DFT results

Formula & Space group & Method & Mean distance from the Al site to its first shell of neighbours [Å] \\
\hline
La2Al2TeSe3 & Pm & r²SCAN & 2.529 \\